DFT results

At the hybrid DFT (HSE06) level, monoclinic Li2AcAlTe2SeS [Cm, monoclinic] (remark: doubtful: it includes the strain energy of another functional's geometry) shows a ΔH_mix relative to Li2AcAlSe3S (Cm) and Li2AcAlTe3S (Cm) of 7.159 meV/atom.